| compound | space group | system | theory | remark | activation energy of diffusion at a fixed vacancy concentration [eV] |
|---|---|---|---|---|---|
| hexagonal tantalum diboride (TaB₂) | No. 191 | molybdenum diffusion by exchange with a vacancy, occupying the Ta lattice site, associated with a missing Ta atom | RPBE on r2SCAN geometries | the same calculation in r2SCAN missed its lab check | 5.35 |